Simulation summary

hydrogen interstitial close to the amorphous HfO2/amorphous Al2O3 interface, distance to interface 1 = 2.7 Å, in a-HfO2, CN(O) = 1 at q = +1, CN(Hf) = 2 at q = -1; r2SCAN (remark: one site in one model; a metastable level in HSE06; includes a wider rearrangement of the stack; the H stays a proton, with its electrons on the stack's own atoms; its depth differs with its charge; the same calculation in HSE06 missed its lab check); thermodynamic transition level ε(+1/0) relative to the valence band maximum of amorphous HfO2 4.12 eV